Zr-Pb compound ZrPb (space group Cmcm) / WC / density of states within about 0.2 eV of the Fermi level: 0.587 states/eV per atom
Ti3Ge (titanium germanide) (space group Cmcm) / PBEsol / density of states within about 0.2 eV of the Fermi level: 0.928 states/eV per atom / shear modulus (Hill average): 61.30 GPa / Young's modulus (Hill average): 159.5 GPa / Poisson's ratio (Hill average): 0.301 / longitudinal speed of sound in a polycrystal: 6.106 km/s / transverse speed of sound in a polycrystal: 3.257 km/s